a mean-field microkinetic model on r²SCAN+rVV10//rev-vdW-DF2 (worse than guessing on published processes) run on thermal ALD of Cu on Cu(111) from [CuI]3, then HCHO, doses: 10 Pa for 2 s then 100 Pa for 10 s, with 5 s purges (remark: this model missed its lab check; growth may be false or begin too cold, as the functionals may put it too far downhill; no growth of Cu) finished: net Cu loading per cycle at T = 100 °C = 0.00 atoms/nm², net Cu loading per cycle at T = 200 °C = 0.00 atoms/nm², net Cu loading per cycle at T = 300 °C = 0.00 atoms/nm²